Calculated properties

r2SCAN predicts that an O atom (bonded to 1 In and 2 Ga; 1.99 Å from the defect) at interstitial H (charge -1; as a hydroxyl; nearest metals Ga at 2.5 Å, Ga at 2.6 Å, In at 2.7 Å, In at 3.2 Å and Ga at 3.2 Å) in amorphous In-Ga-O with In:Ga = 1:2 (remark: such values missed their lab check; a learned potential made the glass; metals trap two of the electrons, and in HSE06 such forms are almost never as stable as charge +1) has a NQCC C_Q for ¹⁷O of -4.99 MHz and a quadrupolar asymmetry of 0.74.
r2SCAN+rVV10 predicts that Ge(111) with top-site H termination (one H per top Ge atom) and 0.8 F per nm² substituted for H (periodic surface cell, 1.25 nm² in area) (remark: this method missed its lab check on level shifts) has a surface-modification-induced change in vacuum level relative to the electrostatic potential at the slab center of 0.31 eV.
optB88-vdW//rev-vdW-DF2 predicts that the bond-breaking step CH₃CH(CH₃)OH* → CH₃CH(CH₃)O* + hydrogen adatom on molybdenum (110) with a preadsorbed CO density of 10.7 nm⁻² (slab area 1.12 × 10⁻¹⁴ cm² per cell) (remark: the same calculation in rev-vdW-DF2 missed its lab check on clean surfaces' barriers) has a forward barrier E_a,fwd, referenced to the adsorbed reactant of 1.01 eV and an E_TS − E(gas-phase reactant) of 0.65 eV.
LAK on r2SCAN geometries predicts that an O atom (bonded to 1 In and 2 Zn; 3.29 Å from the defect) at interstitial H (charge -1; as a hydroxyl; nearest metals Zn at 2.5 Å, Ga at 2.7 Å, Zn at 2.7 Å, In at 2.9 Å and In at 2.9 Å) in amorphous InGaZnO_x (In/Ga/Zn molar ratio 2/1/3) (remark: such values missed their lab check; a learned potential made the glass; it may ionize in a larger cell; metals trap two of the electrons, and in HSE06 such forms are almost never as stable as charge +1; includes a lasting rearrangement of the glass) has a NQCC C_Q for ¹⁷O of 3.10 MHz.
LDA predicts that held-flat layered hexagonal AlN with O on the anion sublattice (6.25% of sites) and compensating vacancies on the cation sublattice (2.08% of sites) (clamped to the wurtzite phase's (0001) plane at -3% biaxial strain, Al47N45O3 cell) (remark: the same calculation in HSE06 missed its lab check) has a calculated VBM–CBM gap (counting any defect levels) of 4.0 eV.
PBEsol on HSE06 geometries predicts that O-site N neighboring Sn-site Ga in rutile tin dioxide [#136] (charge -1, spin 1/2, about C2v symmetry, nucleus: Ga with 5 O at 1.98 to 2.04 Å and 1 N at 2.03 Å, part of the defect, 2.03 Å from the atom with the most spin) has a Voronoi spin population of the atom of -0.005 electrons.
r2SCAN molecular dynamics gives the recoil ejection of SiF from the surface of β-Si3N4(0001) with 6.0 NH2 and 6.0 NH per nm², then modified (NH2 replaced by F: 0.7 per nm²) (recoil group: whole SiF, direction: outward normal, Si-N bonds to surface: 3, depth of group's Si below highest atom: 2.32 Å, cell: 1.50 nm², temperature: 0 K) (remark: not checked against measurements; a weaker kick already tears the group apart; the threshold for a recoil of one of its atoms alone could be quite different) a critical recoil energy of 21.2 eV and a ratio of threshold recoil energy to frozen-atom removal energy of 1.61.
RPBE ΔSCF on r2SCAN+rVV10 geometries gives a C atom (bonded to 3 H and N; one of 8 alike) of intact adsorbed Ge(NMe2)4 on clean Cu(111) (1.14 nm⁻² coverage) (remark: not checked against measurements; the hole is probably overscreened in this small cell) a core-level C 1s binding-energy shift (relative to C bonded to 3 H and N in gaseous Ge(NMe2)4, after adding the adsorbate-free surface's work function) of -0.50 eV.
rev-vdW-DF2 gives the elementary step Al(C₂H₅)₃I* → Al(C₂H₅)₂I* + C₂H₅* over Al/Cu-terminated CuAl₂(101) (θ phase) (remark: the surface itself rearranges; the barrier may be too low, as DFT didn't follow the whole path) a length of the breaking Al-C bond in the transition state of 2.54 angstrom, an imaginary frequency of the transition state (magnitude, rigid slab) of 76 cm-1, a net charge on the adsorbate at the saddle point (Bader partitioning) of -0.73 e and an E_ZPE(TS) − E_ZPE(IS) of 0.01 eV.
r2SCAN with semicore states predicts that an O atom (bonded to 2 Ga and 1 Zn at 1.82 to 2.00 Å) (the lower in coupling of 2 such) in amorphous Ga-Zn-O with Ga:Zn = 5:1 (quenched structure 8, no defects) (remark: such values missed their lab check; a learned potential made the glass) has a NQCC C_Q for ¹⁷O of 5.31 MHz.
r2SCAN+rVV10 predicts that a surface Hf atom (bonded to 3 O and 4 F, and to As of the adsorbate; 2.1 Å below the adsorbate-free surface's top heavy atom) beside intact adsorbed AsH3 on fluorinated monoclinic HfO₂(1̄11) with a surface F density of 18.3 × 10¹⁴ cm⁻² (0.76 nm⁻² coverage) (remark: the surface is metastable, as it has a lower form; a bond of the surface opens) has a smallest bonded Hf–O distance of 1.96 angstrom, a d_max(Hf–O) of 2.27 angstrom, a smallest bonded Hf–F distance of 2.04 angstrom, a d_max(Hf–F) of 2.38 angstrom and a r(Hf_surf–As_ads) of 3.07 angstrom.
B3LYP-D4/C-PCM predicts that the HF-mediated oxidation of the Si-Si linkage of cluster SiHF₂-SiH₃ (silicon model) by peracetic acid in H2O (nonconcerted oxidation, 3 additional explicit H₂O, 1 M preformed etchant complex) (remark: this method missed its lab check) has an increase in Gibbs energy at 25 °C across the pair of points setting the barrier in ωB97M-V of 37.0 kJ/mol.
LDA predicts that layered hexagonal (held flat) Al0.67Sc0.33N with Zn on 4.17% of the cation sites and Si on 4.17% of the cation sites (stress-free, one quasi-random Al28Sc16Si2Zn2N48 cell) (remark: not checked against measurements) has a unit-cell dimension a of 3.408 angstrom and a cell parameter c of 4.230 angstrom.
r2SCAN+rVV10 predicts that an orthorhombic (Pca2_1) HfO₂(001) ferroelectric capacitor with W(110) electrodes at zero bias (8 cation planes thick, electrodes of bcc tungsten strained to match the film, sharp single-domain model, polarization counted from cubic fluorite, 1/2 O removed and 1/2 N added for every outermost cation at the top interface, polarized toward the top interface) (remark: not checked against measurements) has an n-type Schottky barrier shift at the top interface with respect to the stoichiometric case of -0.98 eV.
r2SCAN+rVV10 gives the band of the antisymmetric O-C stretch of CH bonded to two O (mixed with the bend of CH bonded to two O; one mode per cell) at the reacting site after the step O-Ru(C5H5)* + HCOOH → O-Ru(O2CH)* + CpH (earlier: RuCp2 binds at O-H and loses Cp as CpH) on α-cristobalite SiO2(101) with 4.9 single silanols per nm² (1.6 nm² cell) (remark: not checked against measurements; the product may have lower forms) an out-of-plane IR intensity per cell of 1.5 km/mol.
optB88-vdW on rev-vdW-DF2 geometries predicts that an ordered monolayer of the alcohol C12H26O (R-OH → RO* + H*, R = dodecyl, H* on a surface anion) on adsorbate-free α-Al₂O₃(11̄02) (4.11 molecules/nm², 1 per cell) (remark: not checked against measurements) has a reaction energy per molecule relative to the uncoated surface and gas-phase molecules (negative = favorable) of -3.25 eV.
PBEsol on HSE06 geometries gives Sb on N's site in wurtzite AlN [P63mc] (charge -1, spin 1/2, about Cs symmetry, nucleus: Al with 3 N at 1.92 to 1.93 Å, 1 Sb at 2.41 Å and 2 Al at 2.61 to 2.63 Å, with the most spin) a ²⁷Al quadrupolar coupling constant of -4.34 MHz and a Voronoi spin population of the atom of 0.235 electrons.
PBEsol predicts that the band of the C-H stretch of CH3 bonded to N (the highest in wavenumber of 4 such; 2 modes per cell) at the reacting site after the step Ti(NMe2)4 → Ti(NMe2)3* + NMe2* on clean Ru(0001) (computational cell 1.0 nm² in area) (remark: the product may have lower forms) has an average bond length for the stretching mode of 1.101 angstrom.
LC-ωPBE-D3(BJ)/SMD//B3LYP-D4 predicts that the aqueous cleavage of the Si-Si bond of SiH(OH)-Si on an edge of a ten-atom cage cut from silicon and capped with H, as on a (100) face (a cluster model of silicon) by HF2⁻ with NH4⁺ (3 further explicit waters, etchant at 1 mol/L, its parts already together, associative path) (remark: this method missed its lab check) has a free energy of the product complex with respect to the isolated reactants at 25 °C of -45.8 kJ/mol.
r2SCAN-D4//rev-vdW-DF2 gives solid Gd(thd)3(bipy) (molecular solid, P1̄, 2 f.u. per primitive cell, assumed isostructural with the dysprosium analogue) (remark: the same calculation in rev-vdW-DF2 missed its lab check on differences between like compounds) a magnitude of the static lattice energy (vibrations neglected) of 183.9 kJ/mol, a molar enthalpy of sublimation at T = 298 K of 179.6 kJ/mol and a D4 contribution to ΔE_sub (static) of 138.5 kJ/mol.
LAK on r2SCAN geometries predicts that an O atom (bonded to 2 In and 1 Ga at 1.84 to 2.16 Å) in amorphous InGaZnO_x (In/Ga/Zn molar ratio 1/3/6) (quenched structure 5, no defects) (remark: such values missed their lab check; a learned potential made the glass) has a NQCC C_Q for ¹⁷O of 2.66 MHz.
HSE06 on r2SCAN geometries gives an O atom (bonded to 4 In; 3.86 Å from the defect) at interstitial H (charge -1; as a hydroxyl; nearest metals In at 2.5 Å, In at 2.6 Å, In at 2.7 Å, Ga at 2.8 Å and Ga at 3.1 Å) in amorphous In-Ga-O with In:Ga = 2:1 (remark: such values missed their lab check; a learned potential made the glass; metals trap two of the electrons, and in HSE06 such forms are almost never as stable as charge +1; includes a lasting rearrangement of the glass) a NQCC C_Q for ¹⁷O of 2.70 MHz.
PBEsol + non-self-consistent spin-orbit coupling predicts that an unsupported (111) film with a thickness of 1.13 nm, made of Pt (platinum) [#225] (slab of 5 atomic layers, ordered Cl adlayer (7.5 atoms/nm²) on the top surface, 300 K, transport along [101̄]) (remark: not checked against measurements; the adsorbed atoms are so close that they probably repel and overlap) has a width-normalized ballistic conductance at ΔE_F = -0.2 eV of 19.0 G₀/nm, a width-normalized ballistic conductance at ΔE_F = -0.1 eV of 19.5 G₀/nm, a width-normalized ballistic conductance at ΔE_F = +0.1 eV of 15.4 G₀/nm and a width-normalized ballistic conductance at ΔE_F = +0.2 eV of 13.9 G₀/nm.
rev-vdW-DF2 predicts that Cu(P(CH3)3) adsorbed on Al/Cu-terminated η2-CuAl(001) (axes b < c < a) has a shortest Cu-Cu bond length at the adsorbate/surface interface of 2.44 angstrom, a d(Cu_ads–Al_surf), shortest of 2.46 angstrom, an intramolecular Cu–P bond length of the adsorbed species of 2.19 angstrom and an intramolecular C–P bond length of the adsorbed species of 1.83 angstrom.
r2SCAN ΔSCF on r2SCAN+rVV10 geometries gives a C atom (bonded to 2 O and C, and to O of the surface) of intact adsorbed acetic acid on bare β-Ga2O3(010) (coverage 0.73 per nm²) (remark: not checked against measurements; the surface is metastable, as it has a lower form; at best metastable, as a reacted form is lower; a bond of the surface opens) a C 1s binding energy minus that of C bonded to 2 O and C in gaseous AcOH of -0.53 eV, a C 1s chemical shift in the initial-state approximation, referenced to carbon bonded to 2 O and one C in the free AcOH molecule of 1.53 eV and a final-state contribution to the C 1s core-level shift relative to C bonded to 2 O and C in gas-phase AcOH of -2.06 eV.
r2SCAN gives a V_N–H complex near the Si(001)/Si₂N₂O interface (at a depth of 0.2 Å in the Si from interface 1) (remark: one site in one model; the defect moves or rebonds away from this site; not checked against measurements) a binding energy of H relative to a free H atom (positive if bound), charge state +1 before and after binding of 2.07 eV.
RPBE//r2SCAN+rVV10 gives the reaction Cu* + Cl* + H2(g) → Cu vacancy + CuH(g) + HCl(g) at a top Cu atom (originally bonded to 3 Cl) on CuCl(110) (1.60 nm² cell) (remark: r2SCAN+rVV10 missed its lab check on which materials etch; the whole slab distorted, so it may not be the real surface) an overall reaction energy per atom removed of 2.45 eV.
ωB97M-V//r2SCAN+rVV10 gives the reaction Cd(Me2amd)* + F* → Cd vacancy + CdF(Me2amd)(g) (Me2amd = N,N'-dimethylacetamidinate) at a top Cd atom (originally bonded to 7 F) on CdF₂(111) (periodic surface cell, 1.50 nm² in area) (remark: not checked against measurements; a state may be metastable) an energy change on desorption of the etch product of 4.38 eV.
RPBE on rescaled r2SCAN geometries gives the S interstitial in IrO₂ (iridium oxide) [#136] (S kicks out one O and occupies its site, H₂S and H₂ partial pressures of 1 bar each, neglecting compound formation) (remark: not checked against measurements) a log10 of the sulfur solubility (atoms per host atom) at 100 °C of -65.7, a log10 of the sulfur solubility (atoms per host atom) at 400 °C of -37.8 and a log10 of the sulfur solubility (atoms per host atom) at 800 °C of -24.8.
r2SCAN molecular dynamics gives the recoil ejection of Al from the surface of O/Al(111) at a coverage of 7.3 atoms/nm² (kick along the outward normal to Al, 8 Al-Al and 2 Al-O bonds to the surface, 0.70 Å below the highest atom, 0.83 nm² cell at 0 K) (remark: this method missed its lab check on differences between elements' cohesive energies) a critical recoil energy of 6.89 eV and a ratio of threshold recoil energy to frozen-atom removal energy of 1.09.
r2SCAN ΔSCF gives the H interstitial neighboring N-site C in hexagonal boron nitride (at the measured lattice, charge 0, atom: C with 1 H at 1.11 Å and 3 B at 1.52 Å, part of the defect) (remark: such values missed their lab check) a C 1s core-level binding energy shift relative to substitutional C on the N site in charge state -1 of 3.07 eV, an initial-state contribution to the C 1s core-level shift relative to substitutional C on the N site in charge state -1 of 2.61 eV and a final-state contribution to the C 1s core-level shift relative to C on the N site in charge state -1 of 0.46 eV.
LAK with a full core hole on r2SCAN geometries predicts that an O atom (neighbours Ga at 1.84 Å (which has 4 O), In at 2.02 Å (4 O), In at 2.32 Å (6 O)) in amorphous InGaZnO_x (In/Ga/Zn molar ratio 1/2/1) (melt-quench model no. 6, without defects, 1 eV smearing, energy calibration from the experimental ZnO peak position) (remark: not checked against measurements; a learned potential made the glass) has an oxygen K-edge photoabsorption cross section at peak 1 of 4 of 1.21 Mb, an oxygen K-edge photoabsorption cross section at peak 2 of 4 of 0.66 Mb, an O K-edge XANES peak cross-section (peak 3 of 4) of 0.71 Mb and an O K-edge absorption cross section at the 4th of 4 peaks of 0.55 Mb.